First-principles data

tetragonal Zr3Pd5(110) slab (space group P4/mmm, #123), d_slab = 12.2 Å by HSE06 => density of electronic states g(E) within roughly 0.2 eV on either side of the Fermi level 0.439 states/eV per atom